TiMo8 (I4/mmm) / DFT (r2SCAN) / bulk elastic modulus: 252 GPa
triclinic TmWO$_{4}$Br (#2) / DFT (r2SCAN) / bulk elastic modulus: 64 GPa
rhombohedral MnCr$_{3}$Se$_{8}$ (#166) / r²SCAN+rVV10 / bulk elastic modulus: 43 GPa
trigonal BaRh$_{2}$O$_{6}$ (#162) / DFT (r2SCAN) / bulk elastic modulus: 94 GPa
tetragonal Y$_{5}$Ni$_{2}$Sb (#140) / DFT (r2SCAN) / bulk elastic modulus: 67 GPa
BaBiMgF7 (P21/c) / DFT (r2SCAN) / bulk elastic modulus: 48 GPa
TiPtSi (Pnma) / DFT (r2SCAN) / bulk elastic modulus: 204 GPa
cubic CoSe$_{2}$ (#205) / DFT (r2SCAN) / bulk elastic modulus: 92 GPa
trigonal Sc$_{3}$Rh$_{2}$Ir (#164) / DFT (r2SCAN) / bulk elastic modulus: 160 GPa
orthorhombic Ni$_{3}$IrZn$_{4}$ (#47) / DFT (r2SCAN) / bulk elastic modulus: 185 GPa
orthorhombic Ca$_{2}$PdSn$_{6}$ (#38) / DFT (r2SCAN) / bulk elastic modulus: 48 GPa
tetragonal CaMnFeC$_{2}$ (#119) / DFT (r2SCAN) / bulk elastic modulus: 119 GPa
Ni4Cu3 (I4/mmm) / DFT (r2SCAN) / bulk elastic modulus: 192 GPa
body-centered tetragonal Pa / DFT (r2SCAN) / bulk elastic modulus: 100 GPa; vs observed: bulk modulus 118 GPa (Pa-I, body-centered tetragonal, 298 K, isothermal, Birch-Murnaghan fit, high-pressure X-ray diffraction)
tetragonal TlCu$_{4}$Se$_{3}$ (#123) / DFT (r2SCAN) / bulk elastic modulus: 51 GPa
tetragonal Ba$_{2}$MgAl$_{3}$Ge$_{4}$ (#115) / DFT (r2SCAN) / bulk elastic modulus: 55 GPa
tetragonal ZrNiIr$_{2}$ (#123) / DFT (r2SCAN) / bulk elastic modulus: 252 GPa
orthorhombic Y$_{3}$Ge$_{5}$ (#43) / DFT (r2SCAN) / bulk elastic modulus: 78 GPa
MgAg5Zn4 (P4/mmm) / DFT (r2SCAN) / bulk elastic modulus: 97 GPa
rhombohedral ZnAlPSe (#160) / DFT (r2SCAN) / bulk elastic modulus: 77 GPa
monoclinic VPd$_{2}$Cu$_{2}$ (#12) / DFT (r2SCAN) / bulk elastic modulus: 166 GPa
rhombohedral AuOF (#148) / DFT (r2SCAN) / bulk elastic modulus: 39 GPa
trigonal CuPdAsO$_{6}$ (#163) / DFT (r2SCAN) / bulk elastic modulus: 169 GPa
trigonal TaWMn$_{4}$ (#164) / DFT (r2SCAN) / bulk elastic modulus: 127 GPa